DFT results

| Formula | Symmetry | System | Theory | Remark | Result |
|---|---|---|---|---|---|
| In4AlP2Sb3 | C2 | - | GGA-PBEsol | doubtful: the gap is so narrow that the bands may be inverted | hole mass (harmonic mean over directions) 0.060 m_e |
| PdNiPtSi2 | Pmc2_1 | under biaxial strain of -1.2% in the (100) plane | r²SCAN+SOC | - | density of states within about 0.2 eV of the Fermi level 0.134 states/eV per atom |
| MgTaRh2 | P4/mmm | - | vdW-DF | - | volume 16.5 Å³ per atom |
| NiZnC4N4 | P4_2/mcm | under 3 GPa | PET-OMat-S (machine-learned potential) | doubtful: it relaxed to a cell whose proportions differ from the given one's by over 8% | volume 15.9 Å³ per atom |